Calculated properties

rev-vdW-DF2 run on CO2 adsorbed on bare Ti(0001), coverage 0.84 per nm², intact (remark: the program warned about an electronic state) finished: shortest C(adsorbate)-Ti(surface) bond length = 2.10 Å
r²SCAN+rVV10 run on RuCp2 adsorbed on fluorinated anatase TiO2(001), with 4.7 terminal F per nm², molecularly adsorbed at 0.78 per nm² (remark: the real surface's reconstruction is left out) finished: shortest C(adsorbate)-Ti(surface) bond length = 2.53 Å, largest change in carbon-carbon bond length on adsorption = 0.032 Å, largest change in d(Ru–C) from the free to the adsorbed molecule = -0.028 Å